DFT results

Compound	Space group	Method	Result
CsPu₃O₉	No. 2	r2SCAN+U	Pu–O nearest-neighbor distance 1.86 angstrom; Cs–O nearest-neighbor distance 3.30 angstrom
Zr₂Rh₃Si₄	No. 64	r2SCAN meta-GGA	Rh–Si nearest-neighbor distance 2.38 angstrom; Zr–Si nearest-neighbor distance 2.83 angstrom
DyAuAl	No. 62	r2SCAN meta-GGA	Au–Al nearest-neighbor distance 2.61 angstrom; Dy–Au nearest-neighbor distance 3.02 angstrom
Ba4RhAu	P21/c	r2SCAN meta-GGA	Ba–Rh nearest-neighbor distance 3.01 angstrom; Ba–Au nearest-neighbor distance 3.25 angstrom
InPuCl₄	No. 15	r2SCAN+U	Pu–Cl nearest-neighbor distance 2.69 angstrom; In–Cl nearest-neighbor distance 2.94 angstrom
K3Cu2RhF9	P-3m1	r2SCAN meta-GGA	Cu–F nearest-neighbor distance 2.01 angstrom; Rh–F nearest-neighbor distance 2.03 angstrom; K–F nearest-neighbor distance 2.82 angstrom
LaYAgAl	No. 99	r2SCAN meta-GGA	Y–Ag nearest-neighbor distance 3.06 angstrom; Y–Al nearest-neighbor distance 3.14 angstrom; La–Al nearest-neighbor distance 3.28 angstrom
ScHfPd₂Al₄	No. 38	r2SCAN meta-GGA	Pd–Al nearest-neighbor distance 2.50 angstrom; Sc–Pd nearest-neighbor distance 2.73 angstrom; Hf–Pd nearest-neighbor distance 2.74 angstrom
Li4HoSc3Se8	R-3m	r2SCAN meta-GGA	Sc–Se nearest-neighbor distance 2.72 angstrom; Li–Se nearest-neighbor distance 2.74 angstrom; Ho–Se nearest-neighbor distance 2.80 angstrom
LiAcUO₅	No. 15	r2SCAN meta-GGA	Li–O nearest-neighbor distance 1.93 angstrom; U–O nearest-neighbor distance 2.03 angstrom; Ac–O nearest-neighbor distance 2.47 angstrom
Ca₃Cu₄Si₂	No. 12	r2SCAN meta-GGA	Cu–Si nearest-neighbor distance 2.35 angstrom; Ca–Cu nearest-neighbor distance 2.93 angstrom
La₂Pd₃Al₄Ge	No. 115	r2SCAN meta-GGA	Pd–Al nearest-neighbor distance 2.47 angstrom; Al–Ge nearest-neighbor distance 2.60 angstrom; La–Al nearest-neighbor distance 3.32 angstrom
K3BrCl2	P-3m1	r2SCAN+rVV10	K–Cl nearest-neighbor distance 3.13 angstrom; K–Br nearest-neighbor distance 3.24 angstrom
PbSnGeCl₆	No. 102	r2SCAN+rVV10	Ge–Cl nearest-neighbor distance 2.65 angstrom; Sn–Cl nearest-neighbor distance 2.81 angstrom; Pb–Cl nearest-neighbor distance 2.86 angstrom
Na₂MgMn₂O₆	No. 12	r2SCAN+U	Mn–O nearest-neighbor distance 1.91 angstrom; Mg–O nearest-neighbor distance 2.02 angstrom; Na–O nearest-neighbor distance 2.33 angstrom
Fe₆OF₁₁	No. 1	r2SCAN+U	Fe–O nearest-neighbor distance 1.82 angstrom; Fe–F nearest-neighbor distance 1.98 angstrom
K₂VS₂F	No. 164	r2SCAN meta-GGA	V–S nearest-neighbor distance 2.49 angstrom; K–F nearest-neighbor distance 2.65 angstrom; K–S nearest-neighbor distance 3.10 angstrom
LiTl₂AsI₆	No. 146	r2SCAN+rVV10	As–I nearest-neighbor distance 2.85 angstrom; Li–I nearest-neighbor distance 2.89 angstrom; Tl–I nearest-neighbor distance 3.46 angstrom
PbFe(SeO₄)₂	No. 12	r2SCAN+U	Se–O nearest-neighbor distance 1.63 angstrom; Fe–O nearest-neighbor distance 2.03 angstrom; Pb–O nearest-neighbor distance 2.58 angstrom
K₃Y₃USe₈	No. 166	r2SCAN+rVV10	U–Se nearest-neighbor distance 2.86 angstrom; Y–Se nearest-neighbor distance 2.87 angstrom; K–Se nearest-neighbor distance 3.28 angstrom
Na3Ag2SbO6	C2/m	r2SCAN meta-GGA	Sb–O nearest-neighbor distance 1.99 angstrom; Ag–O nearest-neighbor distance 2.20 angstrom; Na–O nearest-neighbor distance 2.31 angstrom
Ag₈Se	No. 139	r2SCAN meta-GGA	closest Ag–Ag contact distance 2.84 angstrom; Ag–Se nearest-neighbor distance 2.94 angstrom
TlLaGeS₄	No. 11	r2SCAN+rVV10	Ge–S nearest-neighbor distance 2.18 angstrom; La–S nearest-neighbor distance 2.90 angstrom; Tl–S nearest-neighbor distance 3.22 angstrom
Li₃Cu₄CrO₈	No. 12	r2SCAN+U	Cu–O nearest-neighbor distance 1.90 angstrom; Cr–O nearest-neighbor distance 1.97 angstrom; Li–O nearest-neighbor distance 2.02 angstrom
AgCu₄(PO₄)₃	No. 15	r2SCAN+U	P–O nearest-neighbor distance 1.52 angstrom; Cu–O nearest-neighbor distance 1.92 angstrom; Ag–O nearest-neighbor distance 2.47 angstrom
YbYSe₃	No. 63	r2SCAN+rVV10	Yb–Se nearest-neighbor distance 2.74 angstrom; Y–Se nearest-neighbor distance 2.83 angstrom
ThNi₂Al₃	No. 191	r2SCAN meta-GGA	Ni–Al nearest-neighbor distance 2.54 angstrom; Th–Ni nearest-neighbor distance 3.06 angstrom
Sc₁₂MgNi₆	No. 204	r2SCAN meta-GGA	closest Ni–Ni contact distance 2.33 angstrom; Sc–Ni nearest-neighbor distance 2.45 angstrom; Sc–Mg nearest-neighbor distance 3.22 angstrom
Pd4Au7	P-1	r2SCAN meta-GGA	closest Au–Au contact distance 2.82 angstrom; Pd–Au nearest-neighbor distance 2.83 angstrom
K₂MgNp₂S₆	No. 12	r2SCAN+rVV10	Mg–S nearest-neighbor distance 2.64 angstrom; Np–S nearest-neighbor distance 2.70 angstrom; K–S nearest-neighbor distance 3.17 angstrom
Ti4W2C3S3	C2/c	r2SCAN meta-GGA	W–C nearest-neighbor distance 2.10 angstrom; Ti–C nearest-neighbor distance 2.13 angstrom; Ti–S nearest-neighbor distance 2.53 angstrom
Rb₃PaU₂S₆	No. 12	r2SCAN+rVV10	Pa–S nearest-neighbor distance 2.78 angstrom; U–S nearest-neighbor distance 2.83 angstrom; Rb–S nearest-neighbor distance 3.28 angstrom